Computed values

When the V_In^{×} defect (site 3 of 3) in In3Sc4Mg (Pmma, orthorhombic) (32-atom cell) is calculated with PBEsol, the N(E) within ~0.4 eV of E_F is 0.895 states/eV per atom.
When the P_S defect (site 2 of 3) in Cr5S8 (C2/m, monoclinic) (1 in 16) is calculated with PBEsol (remark: not the ground state), the N(E) within ~0.4 eV of E_F is 0.528 states/eV per atom, the spin polarization near the Fermi level is 24.84 %, the net spin magnetisation per cell is 21.96 Bohr magnetons and the highest spin moment of any atom is 2.383 Bohr magnetons.
We ran HISS on La2AgCu3Al4 (P-4m2) and found that its N(E) within ~0.4 eV of E_F is 0.506 states/eV per atom.
When Sr2IrPt3Ge4 (C222) is calculated with HSE06, the N(E) within ~0.4 eV of E_F is 0.321 states/eV per atom.
When the V_Mo^{×} defect (site 3 of 3) in Mo3ZrS6Te2 (P3m1, trigonal) (36-atom cell) is calculated with rev-vdW-DF2, the N(E) within ~0.4 eV of E_F is 0.391 states/eV per atom.
When a neutral Cu vacancy in YCu3Al2 (P6/mmm) (36-atom cell) is calculated with PBEsol, the N(E) within ~0.4 eV of E_F is 0.483 states/eV per atom.
When the V_Cu^{×} defect (site 6 of 7) in ZnCu14Mn (Amm2, orthorhombic) (48-atom cell) is calculated with r2SCAN, the N(E) within ~0.4 eV of E_F is 0.337 states/eV per atom, the spin polarization near the Fermi level is -14.38 %, the net spin magnetisation per cell is 12.74 Bohr magnetons and the highest spin moment of any atom is 3.977 Bohr magnetons.
We ran r2SCAN on TiHf5C6 (P-3m1, trigonal) and found that its N(E) within ~0.4 eV of E_F is 0.133 states/eV per atom.